{"formula": "CH3C(C)CH3* + O* → CH3C(C)CH2* + OH* step on the (0001) surface of Ru", "xc": "rev-vdW-DF2", "transition-state C–H bond length for the bond being broken [Å]": 1.44, "H–O distance in the transition state, forming bond [Å]": 1.19, "imaginary frequency of the transition state (magnitude, rigid slab) [cm^-1]": 1206, "net adsorbate charge at the transition state from Bader analysis [e]": -1.03, "ZPE correction to the forward barrier [eV]": -0.12}
{"formula": "gas-phase reaction AlF2Cl → AlF2 + Cl", "xc": "CCSD(T)//PBE0-D3(BJ)", "remark": "not checked against measurements", "bond dissociation enthalpy at 298 K [kJ/mol]": 482.6}
{"formula": "the aqueous cleavage of the Si-O bond of Si(OH)3-OB(OH)2 (a cluster model of borosilicate glass) by water", "case": "3 further explicit waters, in pure water, associative path", "xc": "r2SCAN-D4/SMD//B3LYP-D4", "remark": "this method missed its lab check; in ωB97M-V/SMD it lies below a neighboring minimum, so is no barrier from that side", "G_rel of the 1st TS (forming Si–O bond, 25 °C, zero at separated reactants) [kJ/mol]": 43.4, "G(TS3, Si-O breaking + H transfer) − G(separated reactants) at 25 °C [kJ/mol]": 58.8}
{"formula": "the gas-phase reaction IrCp(chd) → Ir(chd) + Cp", "case": "chd: 1,3-cyclohexadiene", "xc": "ωB97M-V//PBE0-D3(BJ)", "remark": "not checked against measurements", "bond dissociation enthalpy at 298 K [kJ/mol]": 534.1, "reaction Gibbs free energy at 298 K and 1 bar [kJ/mol]": 469, "reaction Gibbs free energy at 500 K and 1 bar [kJ/mol]": 424, "reaction Gibbs free energy at 700 K and 1 bar [kJ/mol]": 379}
{"formula": "monolayer HfSe2 on a polar monolayer of α-In2Se3-type Ga2Se3", "case": "1×1 on 1×1 cells, the polar layer strained to fit, as the polar layer's dipole switches from away from HfSe2 to toward it", "xc": "HSE06 on r2SCAN+rVV10 geometries", "remark": "not checked against measurements", "change in the HfSe2 valence band edge measured from the polar layer's valence band edge [eV]": -1.355, "change in conduction band alignment (CBM of HfSe2 referenced to the polar layer's CBM) [eV]": -1.211, "change in the mean on-site electrostatic potential of HfSe2 referenced to that of the polar layer [V]": 1.307}
{"formula": "Pd5TlSe", "sg": "P4/mmm", "case": "r2SCAN-relaxed structure", "xc": "r2SCAN", "Sharvin conductance per unit area through the (001) plane [×10¹⁵ S/m²]": 0.365, "Sharvin conductance per unit area through the (100) plane [×10¹⁵ S/m²]": 0.357, "Sharvin conductance per unit area through the (110) plane [×10¹⁵ S/m²]": 0.400, "Sharvin conductance per unit area through the (101) plane [×10¹⁵ S/m²]": 0.382, "Sharvin conductance per unit area through the (111) plane [×10¹⁵ S/m²]": 0.398}
{"formula": "gaseous MoClBr4⁺", "case": "singlet, cation of: tetrabromochloromolybdenum", "xc": "r2SCAN-D4//ωB97X-D3(BJ)", "remark": "a ground state's spin is unsure", "E_el(S = 1) − E_el(S = 0) [eV]": 0.50}
{"formula": "amorphous InGaZnO4 with a low mass density of 4.75 g cm⁻³", "case": "O atom (neighbours Zn at 1.82 Å (which has 3 O), Ga at 1.84 Å (4 O), Zn at 1.94 Å (4 O); 2.92 Å from the defect) at an O vacancy holding one H (charge -1; as H on metal; the missing O was bonded to 1 Ga and 2 Zn; nearest metals Ga at 1.8 Å, Zn at 2.3 Å, Zn at 2.7 Å, In at 3.1 Å and Ga at 3.8 Å)", "xc": "LAK on r2SCAN geometries", "remark": "such values missed their lab check; a learned potential made the glass; metals trap two of the electrons, and in HSE06 such forms are almost never as stable as charge +1", "¹⁷O QCC (C_Q) [MHz]": 4.15, "quadrupole asymmetry parameter η": 0.47}
{"formula": "wurtzite AlN co-doped with Mg (16.7% of cation sites) and Sn (16.7% of cation sites)", "case": "relaxed lattice parameters and positions (zero stress), one Al32Mg8Sn8N48 SQS, no configurational averaging", "xc": "r2SCAN+rVV10", "unit-cell volume per cation site [Å³]": 22.88, "ratio of lattice constants c/a": 1.601, "mean internal coordinate u": 0.3819}
{"formula": "Sr-doped antipolar orthorhombic Pbca HfO2 with 3.12% Sr on the cation sites and 1.56% charge-compensating O vacancies on the O sites", "case": "coherent with the (001) plane of the polar phase at -1% biaxial strain, in its own most stable orientation, one SQS supercell (Hf31SrO63)", "xc": "r2SCAN+rVV10", "remark": "not checked against measurements", "calculated band gap (counting any defect levels) [eV]": 4.64}
{"formula": "Mo(CO)2(NO) adsorbed on Mo(111)", "xc": "rev-vdW-DF2", "shortest Mo_ads–Mo_surf distance [Å]": 2.62, "d(C_ads–Mo_surf), shortest [Å]": 2.22, "d(O_ads–Mo_surf), shortest [Å]": 2.12, "d(N_ads–Mo_surf), shortest [Å]": 2.04, "maximum Mo–C bond distance in the adsorbate [Å]": 2.00, "maximum C–O bond distance in the adsorbate [Å]": 1.28}
{"formula": "gaseous CHClI2", "case": "name: chlorodiiodomethane", "xc": "ωB97X-D3(BJ)", "vibrational zero-point energy [eV]": 0.502, "lowest vibrational frequency in the harmonic approximation [cm^-1]": 119, "maximum harmonic vibrational wavenumber [cm^-1]": 3213}
{"formula": "amorphous In-Ga-Zn-O (In:Ga:Zn = 5:1:3)", "case": "In atom (bonded to 5 O; to 6 O without the defect; 2.47 Å from the defect) at an O vacancy (charge +2; the missing O was bonded to 2 In and 1 Zn; nearest metals Zn at 2.0 Å, In at 2.4 Å, In at 2.5 Å, In at 3.4 Å and In at 3.5 Å)", "xc": "r2SCAN", "remark": "not checked against measurements; a learned potential made the glass; without the cell's charged background, about 0.2 eV higher per unit of positive charge; with the core hole its sign may differ", "initial-state In 1s core-level shift (CLS) from the mean In binding energy in the defect-free film [eV]": -0.10, "change in the atom's initial-state In 1s binding energy on introducing the defect [eV]": 0.31}
{"formula": "TiN(111) surface with 1 ML of F at the lattice positions of the next N layer", "case": "bis(cyclopentadienyl)ruthenium adsorbed, lateral cell area 0.93 nm², under 10 Pa of gas", "xc": "transition-state theory on rev-vdW-DF2//r2SCAN+rVV10", "remark": "not checked against measurements", "log10 θ_eq of the intact molecule at 250 °C, neglecting reactions": -9.1}
{"formula": "6-cation-layer free-standing (0001) slab of hexagonal wurtzite AlN (P63mc)", "case": "2×2 cell, with 1 × (N³⁻ added on the positive face and N³⁻ taken off on the negative face) per 33 Å² cell", "xc": "r2SCAN+rVV10", "remark": "not checked against measurements", "polar displacement at the film center normalized to the bulk value (along the bulk polar direction) [%]": 99, "magnitude of the in-plane relative cation–anion displacement in the middle of the slab [Å]": 0.000, "surface-normal component of the polar displacement at mid-thickness (cations vs. anions, toward the positive face) [Å]": 0.584}
{"formula": "diamond-cubic Ge", "sg": "Fd-3m", "case": "Gd on Ge's site", "xc": "r2SCAN", "Q_Bader(Gd), q = +1 [e]": 1.52, "Q_Bader(Gd), q = -1 [e]": 1.56}